Simulation summary

TiMoGe2Si2 [F222] was studied in SevenNet-0 (machine-learned potential), where its lowest optical phonon at the zone centre (negative if imaginary) equals 90.00 cm⁻¹.
Within DFT (PBEsol), FePdSi4 [R-3m] is found to have a lowest optical phonon at the zone centre (negative if imaginary) of 111.4 cm⁻¹.
CaHfIrZn [F-43m] was studied in PET-MAD-S 1.6 (machine-learned potential), where its lowest optical phonon at the zone centre (negative if imaginary) equals 75.12 cm⁻¹.
Within DFT (PBEsol), CoNiGeSi [Pmc21] is found to have a lowest optical phonon at the zone centre (negative if imaginary) of 126.2 cm⁻¹.
Within PET-OMat-S (machine-learned potential), Ni4InSb [P-6m2] is found to have a lowest optical phonon at the zone centre (negative if imaginary) of 43.53 cm⁻¹.
In2GaTe2Se [P3m1] was studied in SevenNet-l3i5 (machine-learned potential), where its lowest optical phonon at the zone centre (negative if imaginary) equals 51.72 cm⁻¹.
Within PET-OMat-S (machine-learned potential), ordered InP0.5Sb0.5 [R3m] is found to have a lowest optical phonon at the zone centre (negative if imaginary) of 37.55 cm⁻¹.
Within MACE-MPA-0 (machine-learned potential), AuCuSn2 [Pnnm] is found to have a lowest optical phonon at the zone centre (negative if imaginary) of 25.04 cm⁻¹.